Calculated properties

* rhombohedral Pt2AgNi (R-3m), on the lattice of NiAgCu2: WC magnetic moment 0.24 μB/atom